When the reaction Si(OH)(OtBu)3 → Si(OH)(OtBu)2* + OtBu* (Si(OH)(OtBu)3 = tris(tert-butoxy)(hydroxy)silane) on pristine Ru(0001) (surface cell area 1.01 nm²) is calculated with RPBE//r2SCAN+rVV10 (remark: not checked against measurements), the reaction energy with the products still adsorbed and the surface annealed, referenced to the separated reactants is 1.05 eV.

When monoclinic (P21/c) Hf0.5Zr0.5O2 with Si on 6.25% of the cation sites (clamped to the polar phase's (001) plane at -1% biaxial strain, in its own lowest orientation, one quasi-random Hf15Zr15Si2O64 cell) is calculated with r2SCAN+rVV10 (remark: the monoclinic phase is strongly distorted), the effective coordination number of oxygen is 3.1 and the average bond length l$_{av}$ of O is 2.075 Å.

When a Zn atom (neighbours O at 1.98, 2.02, 2.07, 2.09 and 2.26 Å; nearest metal Zn at 2.87 Å; 4.93 Å from the defect) at an O vacancy (charge +1; the missing O was bonded to 1 In and 2 Ga; nearest metals In at 1.4 Å, Ga at 1.8 Å, Ga at 3.2 Å, Ga at 3.3 Å and Ga at 3.4 Å) in amorphous In-Ga-Zn-O (In:Ga:Zn = 1:4:1) is calculated with HSE06 on r2SCAN geometries (remark: not checked against measurements; a learned potential made the glass; the isotropic part lacks core polarization; this form is never the stable one in HSE06), the ⁶⁷Zn Fermi contact coupling constant is 10.7 MHz, the ⁶⁷Zn HFC tensor principal value of least magnitude is 10.1 MHz, the intermediate-magnitude principal value of the ⁶⁷Zn hyperfine tensor is 10.2 MHz and the largest-magnitude principal value of the ⁶⁷Zn hyperfine tensor is 12.0 MHz.

We ran HSE06 on r2SCAN+rVV10 geometries on B-substituted wurtzite AlN (8.33% of all cation sites) with substitution limited to every second c-plane cation layer (unstressed, Al$_{44}$B$_4$N$_{48}$ simulation cell, collective (uniform) polarization switching through a layered hexagonal intermediate structure) (remark: not checked against measurements) and found that its transition-state energy for polarization switching, relative to the initial polar state is 262.9 meV per formula unit.